Calculated properties

crystal & case & theory & remark & IR band intensity per simulation cell (electric field along the surface normal) [km/mol] \\
\hline
amorphous SiO2 with 4.1 OH per nm² & band of the O-H stretch of hydrogen-bonded OH bonded to Si (the lower in wavenumber of 2 such; one mode per cell) at the reacting site before the step O-H* + SiMe3(OMe) → O-SiMe2(OMe)* + CH4, 1.5 nm² cell & rev-vdW-DF2 & not checked against measurements; one small patch, and a learned potential made the glass & 30 \\